First-principles data

## RbGeCl3 (space group P21/m)
r2SCAN+rVV10 results
n(Rb 4p) per atom summed over filled states: 6.0
Rb 4p-band center vs. VBM (occupied states): -9.15 eV
n(Ge 4s) per atom summed over filled states: 1.8
Ge 4s-band center vs. VBM (occupied states): -5.29 eV
n(Ge 4p) per atom summed over filled states: 1.8
n(Cl 3p) per atom summed over filled states: 5.5

## Sr2AgP (space group R-3m)
r2SCAN+rVV10 results
formation enthalpy: -0.75 eV/atom

## LiCeZnAs2 (space group P3m1)
r²SCAN results
cell volume per atom: 21.7 Å^3/atom

## NaS3 (space group P21/c)
HSE results
calculated bandgap energy: 1.38 eV

## Sr3Ir4Ge4 (space group I-43m)
r²SCAN results
imaginary part of the dielectric constant due to interband transitions at 0.5 eV: 80
imaginary part of the dielectric constant due to interband transitions at 0.75 eV: 29
imaginary part of the dielectric constant due to interband transitions at 1 eV: 11
imaginary part of the dielectric constant due to interband transitions at 1.25 eV: 18
imaginary part of the dielectric constant due to interband transitions at 1.5 eV: 19
imaginary part of the dielectric constant due to interband transitions at 2 eV: 11

## Pd3Pt12Ga (space group P4/mmm)
r²SCAN results
n(Pd 4d) per atom summed over filled states: 9.2
occupied Pd 4d band center relative to the Fermi level: -2.83 eV
n(Pt 5d) per atom summed over filled states: 8.9
occupied Pt 5d band center relative to the Fermi level: -3.36 eV
n(Ga 4s) per atom summed over filled states: 1.2
occupied Ga 4s band center relative to the Fermi level: -7.73 eV

## PuTcF7 (space group P21)
r2SCAN shifted to the HSE06 gap results
calculated optical absorption onset relative to Eg: 0.01 eV
absorption threshold for vertical transitions at α = 10 μm⁻¹: 2.39 eV
direct-transition absorption coefficient α(589 nm): 0.00 per μm
photovoltaic efficiency limit of a 0.5 μm film from direct optical transitions: 17.6 %

## CaAg2Al2 (space group I4/mmm)
r²SCAN results
reflectivity at 450 nm: 55 %
reflectivity at 550 nm: 69 %
reflectivity at 633 nm: 67 %
reflectivity at 650 nm: 65 %

## Pd3Pt4Zn (space group C2/m)
r²SCAN results
cell volume per atom: 14.9 Å^3/atom

## Ba2Pd3In4Sn (space group P-4m2)
r²SCAN results
electronic density of states at the Fermi level N(EF): 0.59 per eV per atom

## Cu4AgBi (space group F-43m)
r²SCAN results
⟨V_Bader⟩(Cu): 12.8 Å3
⟨V_Bader⟩(Ag): 17.3 Å3
⟨V_Bader⟩(Bi): 21.7 Å3

## Y8As3TeSe4 (space group R-3m)
r2SCAN+rVV10 results
bare intraband plasma frequency ħω_p: 3.83 eV
minimum Drude plasma frequency over polarization directions: 3.70 eV
ħω of the lowest plasmon: 1.88 eV
transparency bandwidth above the plasmon resonance: 0.00 eV
solar absorptance of an opaque sample: 51 %
visible light transmission (VLT) through a 10 nm film: 76 %